DFT results

[DFT-PBEsol] InB2N2As (space group Cm): ρ_calc = 4.114 g/cm^3, average nearest-neighbour interatomic distance = 1.586 Å, a-axis length = 15.73 Å, length of lattice vector b = 3.088 Å, c lattice constant = 9.898 Å, conventional-cell β = 126.5 deg
[PBE+U] Na2MnO2 (space group C2/c): atomic volume = 14.1 Å^3/atom
[DFT-PBE] Ge3ZrSn2O9 (space group P-3m1): atomic volume = 14.2 Å^3/atom
[DFT-PBEsol] V5TaCN5 (space group P3m1): atomic volume = 8.9 Å^3/atom
[PET-OMAD-S (machine-learned potential)] GeSi3O8 (space group P-4), +3% [100] uniaxial strain: atomic volume = 15.8 Å^3/atom
[vdW-DF] AlIn2PAs2 (space group Cm), uniaxially strained by +1.6% along [010], zero transverse strain: direction-averaged hole mass mh (harmonic mean) = 0.165 m_0
[LAK] GaCuS2 (space group Ama2): calculated band gap Eg = 0.15 eV [observed: GaCuS2 (chalcopyrite, I-42d): band gap = 2.43 eV (direct)]
[DFT-PBEsol] spinel LiTi2O4 (space group Fd-3m), +1.5% biaxial strain in the (001) plane, other dimensions held: average nearest-neighbour interatomic distance = 2.003 Å, d_min(Li–first shell) = 2.022 Å, d_max from Li to its first coordination shell = 2.022 Å
[DFT-PBE] Cu4AgAs3S4 (space group Pm), -1.5% (001) biaxial strain: density of states N(E) averaged over approximately EF ± 0.4 eV = 0.321 states/eV per atom, strain energy per atom = 2.551 meV/atom, average in-plane stress (σxx + σyy)/2 (tensile > 0) = -1.316 GPa
[PET-OMat-S (machine-learned potential)] Mo3W4Ta (space group Cmmm): Voigt–Reuss–Hill shear modulus = 116.7 GPa, VRH-averaged elastic modulus E = 305.2 GPa, Poisson's ratio (Voigt–Reuss–Hill average) = 0.307, longitudinal acoustic velocity (polycrystalline average) = 5.223 km/s, speed of sound (shear waves, polycrystal) = 2.755 km/s, θD from the mean sound velocity = 362.0 K
[rev-vdW-DF2] Sn2GeSe6 (space group P-31m), +2.4% (0001) biaxial strain, out-of-plane dimension fixed: lowest zone-center optical phonon frequency (negative if imaginary) = 50.42 1/cm
[rigid-ion Morse (force field)] ZnMgO2 (space group Cm), -2.4% [010] uniaxial strain: strain energy per atom = 2.094 meV/atom, σ_uniaxial (tensile > 0) = -2.440 GPa
[PET-MAD-S 1.6 (machine-learned potential)] HfSi2 (space group Fddd), on the lattice of VSi2: lowest zone-center optical phonon frequency (negative if imaginary) = 151.4 1/cm
[rSCAN] Mo4TaSc (space group F-43m): density of states N(E) averaged over approximately EF ± 0.2 eV = 0.467 states/eV per atom
[DFT-PBEsol] MgH4As2O8 (space group P-1) (remark: doubtful): direction-averaged hole mass mh (harmonic mean) = 4.022 m_0
[PET-OMAD-S (machine-learned potential)] Hf3CN2 (space group P2/m), +2% (100) biaxial strain: strain energy per atom = 13.80 meV/atom, average in-plane stress (σxx + σyy)/2 (tensile > 0) = 9.200 GPa
[DFT-PBEsol] InAlAsSb (space group Pm), +0.75% uniaxial strain along [100]: atomic volume = 28.7 Å^3/atom
[PET-OMAD-S+D3(BJ) (machine-learned potential)] PbSi5C6 (space group P31m) (remark: without LO-TO splitting): highest optical phonon frequency at Γ = 888 1/cm
[PET-OMat-S (machine-learned potential)] RuTaC2 (space group P4/mmm): c44 = 63.05 GPa, Poisson's ratio (Voigt–Reuss–Hill average) = 0.351, longitudinal acoustic velocity (polycrystalline average) = 6.037 km/s, speed of sound (shear waves, polycrystal) = 2.896 km/s, θD from the mean sound velocity = 440.3 K
[PBE+D4] GaN, sheet: ionisation energy = 5.28 eV
[DFT (LDA)] Zr2N2S (space group P63/mmc), +1.5% shear strain between [1-100] and [11-20]: lowest zone-center optical phonon frequency (negative if imaginary) = 75.01 1/cm, average ε∞ = 9.818, n∞ (orientational average) = 3.133
[DFT-PBE] Ti2NbHfSi4 (space group Pmmm): density of states N(E) averaged over approximately EF ± 0.2 eV = 0.557 states/eV per atom
[DFT-PBE] HgAgAsS3 (space group Cc), +1.6% (010) biaxial strain: strain energy per atom = 1.807 meV/atom, average in-plane stress (σxx + σyy)/2 (tensile > 0) = 0.809 GPa
[PBE+D3(BJ)] WSSe (space group P-3m1), +1.2% (0001) biaxial strain: strain energy per atom = 4.189 meV/atom, average in-plane stress (σxx + σyy)/2 (tensile > 0) = 3.048 GPa